Calculated properties

Within r2SCAN on HSE06 geometries, Mg_Al–N_O in alpha-Al2O3 in R-3c, No. 167 (charge 0, spin 1, about C1 symmetry, nucleus: Al with 5 O at 1.83 to 1.96 Å and 1 N at 1.93 Å, 1.93 Å from the atom with the most spin) (remark: the isotropic part lacks core polarization) is found to have an isotropic hyperfine parameter a for ²⁷Al of -19.4 MHz and an axial part b of the aluminum-27 hyperfine interaction (A∥ = A_iso + 2b) of 1.71 MHz.
Within DD-PBE0 on HSE06 geometries, Si_Al–Ti_Al in 2H-AlN (charge +1, spin 1/2, about C1 symmetry, nucleus: Al with 4 N at 1.88 to 1.89 Å, 3.14 Å from the atom with the most spin) (remark: the isotropic part lacks core polarization) is found to have an isotropic hyperfine parameter a for ²⁷Al of 9.71 MHz and an axial part b of the aluminum-27 hyperfine interaction (A∥ = A_iso + 2b) of 0.88 MHz.